{"formula": "N2 Ta1 W1", "sg": "P3m1, No. 156", "case": "neutral W antisite on the Ta site (WTa), (0001) biaxial strain ε = -1.2%, 36-atom cell, relative to the pure elements", "xc": "SevenNet-0 (machine-learned potential)", "E_f [eV]": 1.7}
{"formula": "C1 N2 Ti2 V1", "sg": "P3m1, No. 156", "case": "neutral N-site vacancy (v_N) (next to 3 Ti and 3 V), 24 atoms per supercell, pure elements as reference", "xc": "MACE-MPA-0 (machine-learned potential)", "E_f [eV]": 2.1}
{"formula": "In1 N4 Sc2 Y1", "sg": "I-4m2, No. 119", "case": "neutral N-site vacancy (VN) (next to 1 In, 3 Sc and 2 Y), 32 atoms per supercell, pure elements as reference", "xc": "DFT (LDA)", "remark": "doubtful: it includes the strain energy of another functional's geometry", "E_f [eV]": 3.8}
{"formula": "Al3 Ga2 In2 P7", "sg": "I-4m2, No. 119", "case": "neutral In antisite on the Ga site (InGa), 28 atoms per supercell, pure elements as reference", "xc": "DFT-PBEsol", "E_f [eV]": 0.5}
{"formula": "WMoSe2Te2", "sg": "P3m1", "case": "neutral H interstitial, 24-atom cell, from the pure elements", "xc": "PET-MAD-S 1.6 (machine-learned potential)", "remark": "doubtful: it includes the strain energy of another functional's geometry", "E_f [eV]": 0.5}
{"formula": "Cr1 Li1 S1 Se1", "sg": "R3m, No. 160", "case": "neutral Li self-interstitial (Li_i), 28 atoms per supercell, pure elements as reference", "xc": "RPBE", "remark": "doubtful: it includes the strain energy of another functional's geometry", "E_f [eV]": 0.2}
{"formula": "Al1 Ga1 P2", "sg": "R3m, No. 160", "case": "neutral Ga antisite on the Al site (GaAl) (site 1 of 2), biaxial ε∥ = -2.4% in (0001) ({111} in cubic indices), 32 atoms/cell, μi from the pure elements", "xc": "DFT-r2SCAN", "remark": "doubtful: it includes the strain energy of another functional's geometry", "E_f [eV]": 0.5}
{"formula": "Al1 Ga4 In1 N6", "sg": "P3m1, No. 156", "case": "neutral Ga-site vacancy (VGa) (site 2 of 4), 36 atoms per supercell, pure elements as reference", "xc": "PBEsol+D3", "remark": "doubtful: it includes the strain energy of another functional's geometry", "E_f [eV]": 7.5}